* interstitial Zn near the interface of amorphous SiO2 on amorphous InGaZnO4 (model 2), 0.7 Å into the amorphous SiO2 from interface 1, bonded to 4 O at charge +2, bonded to 4 O at charge 0: HISS (remark: one site in one model; a metastable level in HSE06; includes a wider rearrangement of the stack; the same calculation in HSE06 missed its lab check) ε(+1/0) − E_VBM, a-InGaZnO₄ 2.60 eV